Ca3V2Si3O12 in P-1 by r2SCAN+U -> μ_0M_s 0.21 T